Computed values

## low-density a-InGaZnO4 (ρ = 5.24 g/cm³), In atom (neighbours O at 2.06, 2.11, 2.12, 2.18 and 2.23 Å; nearest metal Zn at 3.02 Å), quenched structure 4, no defects
HSE06 ΔSCF on r2SCAN geometries results
remark: not checked against measurements; a learned potential made the glass
In 3d chemical shift in binding energy, referenced to the average of all In sites in the defect-free film: -0.25 eV